BaRuN3 in Cmcm; PET-OMAD-S (machine-learned potential); bulk modulus B0: 81 GPa
Ti2MoNi in P4/mmm; MACE-MPA-0 (machine-learned potential); bulk modulus B0: 138 GPa
Fe7Pd in Pmmm; DFT (r2SCAN); bulk modulus B0: 180 GPa
Mo2FeGaN in P4/mmm, on the lattice of Cr2FeGaN; PET-OMat-S (machine-learned potential); bulk modulus B0: 420 GPa
Zr3MoCo2Cu2 in P4mm; SevenNet-l3i5 (machine-learned potential) (remark: doubtful: it relaxed to a cell whose proportions differ from the given one's by over 8%); bulk modulus B0: 129 GPa
Co2B3 in P63/mmc; DFT (PBEsol); bulk modulus B0: 282 GPa
Sr2AuO2I in R-3m; vdW-DF; bulk modulus B0: 44 GPa
TaCr3Al2C2 in P3m1; DFT (PBEsol); bulk modulus B0: 198 GPa
Zr2NbCo2 in Immm; DFT (r2SCAN); bulk modulus B0: 160 GPa
Fe5Co2Sn in I4/mmm; DFT (r2SCAN); bulk modulus B0: 160 GPa
CdSnBi2 in P4/mmm; PET-OMat-S (machine-learned potential); bulk modulus B0: 48 GPa
Sr4CdS5 in I4/mmm; DFT (PBEsol); bulk modulus B0: 55 GPa
ScNi2InN in P4/mmm; BEEF-vdW; bulk modulus B0: 125 GPa
FeCoNi3 in R3m; MEAM (force field); bulk modulus B0: 197 GPa
RhFe3 in Pmmn; DFT (PBEsol) (remark: doubtful); bulk modulus B0: 182 GPa
TaRuFeIn in F-43m; HISS; bulk modulus B0: 239 GPa
ZnHgSeTe in P3m1; Stillinger-Weber (force field); bulk modulus B0: 52 GPa
La6C2InSb in Fm-3m; DFT (PBEsol); bulk modulus B0: 65 GPa
CuGaBr4 in I-4; hybrid DFT (HSE06); bulk modulus B0: 5 GPa
SrY2S3 in P-3m1, P3m1 order with 33% unlike pairs; MACE-MPA-0 (machine-learned potential); bulk modulus B0: 73 GPa
Rb2MgH4 in I4/mmm; AM05; bulk modulus B0: 22 GPa
chalcopyrite copper gallium sulfide in I-42d; DFT (PBEsol); bulk modulus B0: 87 GPa; vs measured: bulk modulus 96 GPa (gallite, isothermal, static compression)
ordered Hf0.5Zr0.5Ni2 in F-43m; SevenNet-l3i5 (machine-learned potential); bulk modulus B0: 178 GPa
ordered W0.6Mo0.4Ru in P4/mmm; MACE-MPA-0 (machine-learned potential); bulk modulus B0: 277 GPa